Computed values

| Compound | Symmetry | System | Functional | Remark | Result |
|---|---|---|---|---|---|
| orthorhombic Bi1 Sb1 Sc8 Te6 | Immm | - | SevenNet-l3i5 (machine-learned potential) | - | bulk elastic modulus 64 GPa |
| alpha-copper(II) pyroarsenate | - | neutral O monovacancy (V_O) (site 3 of 4), 44-atom cell | GGA-PBEsol | not the ground state; doubtful: the moment doesn't fit the electron count, so bands are partly filled on this k-mesh | density of states N(E) averaged over approximately EF ± 0.4 eV 0.262 states/eV per atom; electron spin polarization in an energy window around EF -0.65 %; net spin magnetisation per cell 3.855 Bohr magnetons; maximum spin magnetic moment on a single atom 0.594 Bohr magnetons |
| monoclinic Hf1 S2 Se2 Ti1 | Pm | nanosheet, 2 layers | r2SCAN+D3(BJ) | - | E_vac − E_CBM 5.50 eV |
| Ti8Ta2C5 | P-1 | - | HISS | - | density of states N(E) averaged over approximately EF ± 0.4 eV 0.481 states/eV per atom |
| tetragonal Al1 Ga2 La1 Mg1 (100) | I4̄m2 | 10.8 Å film | v2-sregTM | - | computed band gap Eg 0.00 eV |
| hexagonal C1 N3 Ta4 | P6̄m2 | O substituting for N (O_N) (site 1 of 2), 1 in 12 | MACE-MPA-0 (machine-learned potential) | - | ΔE_sub -0.53 eV |
| rhombohedral Ag4 Al3 | R3m | neutral Ag monovacancy (V_Ag) (site 4 of 4), 28-atom cell | HSE06 | - | density of states N(E) averaged over approximately EF ± 0.4 eV 0.246 states/eV per atom |
| BiMoN3 | C2/c | - | GGA-PBEsol | - | electron effective mass 0.58 mₑ |
| VHfTaC3 | I4mm | (110) surface, 4.4 Å film | HSE06 | - | density of states N(E) averaged over approximately EF ± 0.2 eV 0.312 states/eV per atom |
| BiSb2As5Te6 | Pm | - | revTPSS | doubtful: it includes the strain energy of another functional's geometry | ΔEf -0.01 eV/atom |
| NaCdAs | F-43m | (110) surface, 18.4 Å film | LDA | doubtful: it includes the strain energy of another functional's geometry | surface energy 0.47 J/m^2 |
| cubic Laves phase ScCo₂ | - | neutral Sc antisite on the Co site (Sc_Co), 24-atom cell | PBEsol+DMFT | - | largest persistent d-electron local moment in the paramagnet 0.342 Bohr magnetons; largest instantaneous d-shell moment m_inst 1.476 Bohr magnetons |